Simulation summary

Within r2SCAN meta-GGA, Zn4MgSe3Te2 in R3m, No. 160 is found to have a theoretical minimum direct band gap of 1.138 eV.

Within TASK, Rb4HCl3 in Cmmm, No. 65 (at 4 GPa) is found to have a theoretical minimum direct band gap of 6.444 eV.